DFT results

a-InGaZnO$_{4}$, Zn atom (bonded to 5 O; 3.73 Å from the defect) at an O vacancy (charge +2; the missing O was bonded to 2 In, 1 Ga and 1 Zn; nearest metals Ga at 2.2 Å, Zn at 2.4 Å, In at 2.4 Å, In at 3.0 Å and Zn at 3.4 Å) | r2SCAN (remark: such values missed their lab check; a learned potential made the glass) | ⁶⁷Zn C_Q 16.3 MHz | EFG tensor asymmetry 0.15